m-hafnium(IV) oxide, S–Sc complex (S_O–Sc_Hf), charge 0, spin 1/2, on the O site with 3 Hf at a mean 2.08 Å, about C1 symmetry, nucleus: Sc with 6 O at 2.06 to 2.39 Å and 1 S at 2.41 Å, part of the defect, 2.41 Å from the atom with the most spin
functional: DD-PBE0 on HSE06 geometries
remark: transition-metal guests' couplings missed their lab check; this charge is never the stable one
isotropic ⁴⁵Sc hyperfine coupling a: 11.4 MHz
axial ⁴⁵Sc hyperfine coupling b (A∥ = a + 2b): 4.86 MHz

2H-aluminium nitride, B–Sc complex (B_Al–Sc_Al), charge -1, spin 1/2, about C1 symmetry, nucleus: Sc with 5 N at 2.08 to 2.86 Å, part of the defect and with the most spin
functional: r2SCAN on HSE06 geometries
remark: transition-metal guests' couplings missed their lab check; the orbital term is left out, and may be large
isotropic ⁴⁵Sc hyperfine coupling a: 51.9 MHz
axial ⁴⁵Sc hyperfine coupling b (A∥ = a + 2b): 18.9 MHz

periclase (magnesium monoxide), F–Sc complex (F_O–Sc_Mg), charge 0, spin 1, about Cs symmetry, nucleus: Sc with 5 O at 2.19 to 2.26 Å and 1 F at 2.34 Å, part of the defect and with the most spin
functional: r2SCAN on HSE06 geometries
remark: transition-metal guests' couplings missed their lab check; the ground state is unsure; the orbital term is left out, and may be large
isotropic ⁴⁵Sc hyperfine coupling a: 104 MHz
axial ⁴⁵Sc hyperfine coupling b (A∥ = a + 2b): -16.9 MHz

m-zirconium(IV) oxide, Sc–H complex (Sc_Zr–Hᵢ), charge +1, spin 1/2, about C1 symmetry, nucleus: Sc with 7 O at 2.11 to 2.27 Å and 1 H at 2.28 Å, part of the defect, 2.27 Å from the atom with the most spin
functional: r2SCAN on HSE06 geometries
remark: transition-metal guests' couplings missed their lab check; a lower, rearranged state exists
isotropic ⁴⁵Sc hyperfine coupling a: -11.8 MHz
axial ⁴⁵Sc hyperfine coupling b (A∥ = a + 2b): -0.20 MHz

wurtzite gallium mononitride (No. 186), B–Sc complex (B_Ga–Sc_Ga), charge +1, spin 1/2, about Cs symmetry, nucleus: Sc with 4 N at 2.05 to 2.16 Å, part of the defect, 3.17 Å from the atom with the most spin
functional: r2SCAN on HSE06 geometries
remark: transition-metal guests' couplings missed their lab check
isotropic ⁴⁵Sc hyperfine coupling a: -0.57 MHz
axial ⁴⁵Sc hyperfine coupling b (A∥ = a + 2b): 0.36 MHz

hafnon (hafnium(IV) silicate), Sc-for-Hf substitution, charge 0, spin 1/2, about C1 symmetry, nucleus: Sc with 8 O at 2.08 to 2.71 Å, part of the defect, 2.71 Å from the atom with the most spin
functional: r2SCAN on HSE06 geometries
remark: transition-metal guests' couplings missed their lab check; a lower, rearranged state exists
isotropic ⁴⁵Sc hyperfine coupling a: -7.04 MHz
axial ⁴⁵Sc hyperfine coupling b (A∥ = a + 2b): 0.95 MHz